When triclinic C30H24Cl2N8O2 (space group No. 2) is calculated with r²SCAN+rVV10, the occupation n_2p per N atom is 3.3, the barycentre of the filled part of the N 2p band referenced to the valence band edge Ev is -4.13 eV, the occupation n_3p per Cl atom is 5.1 and the barycentre of the filled part of the Cl 3p band referenced to the valence band edge Ev is -3.14 eV. When Ba3Sb2O8 (space group R-3m) is calculated with DFT (r2SCAN), the occupation n_5p per Ba atom is 5.9, the barycentre of the filled part of the Ba 5p band referenced to the valence band edge Ev is -10.04 eV, the occupation n_5s per Sb atom is 0.7, the barycentre of the filled part of the Sb 5s band referenced to the valence band edge Ev is -6.19 eV, the occupation n_5p per Sb atom is 1.2 and the barycentre of the filled part of the Sb 5p band referenced to the valence band edge Ev is -2.96 eV. We ran r²SCAN+rVV10 on tetragonal Y2MgSb4 (space group No. 115) and found that its occupation n_4d per Y atom is 2.1, its centre of gravity of the occupied Y 4d states with respect to the Fermi energy is -2.25 eV, its occupation n_5s per Sb atom is 1.6, its centre of gravity of the occupied Sb 5s states with respect to the Fermi energy is -8.98 eV, its occupation n_5p per Sb atom is 3.8 and its centre of gravity of the occupied Sb 5p states with respect to the Fermi energy is -2.27 eV. When hexagonal Cs3NaOs2O9 (space group No. 194) is calculated with DFT (r2SCAN), the occupation n_5p per Cs atom is 5.9, the barycentre of the filled part of the Cs 5p band referenced to the valence band edge Ev is -7.73 eV, the occupation n_5d per Os atom is 4.9, the barycentre of the filled part of the Os 5d band referenced to the valence band edge Ev is -6.43 eV, the occupation n_2p per O atom is 4.8 and the barycentre of the filled part of the O 2p band referenced to the valence band edge Ev is -3.87 eV.